Calculated properties

bare amorphous InGaZnO4, N atom (bonded to 2 O of the surface) of reacted NF3 (split into NO (with O from the slab, on O), F (on In and Zn) and 2 × F (on Ga)), coverage 0.86 per nm² by r²SCAN+rVV10 (remark: one small patch, and a learned potential made the glass; other products may be lower) → shortest bond length N-O (to the surface) 1.14 Å, longest bond length N-O (to the surface) 1.56 Å, height above the adsorbate-free surface's top heavy atom -0.1 Å